SiO2(101) surface in the α-cristobalite phase with a silanol number of 4.9 OH/nm² (single silanols), etch step (*O)3SnF + HF(g) → (*O)2SnF2···*OH (HF adding across the Sn-O back bond; Sn in place of the reacting Si atom), in-plane cell area of 1.63 nm² by HSE06-D3(BJ)//r²SCAN+rVV10 (remark: r2SCAN+rVV10 missed its lab check on barriers; a lower adsorbed state, with the proton already passed, may exist) -> intrinsic activation barrier (referenced to the adsorbed reactants) 0.26 eV